Calculated properties

1. L12 La3In (Pm-3m), (100) surface: DFT-r2SCAN surface energy 0.8 J/m2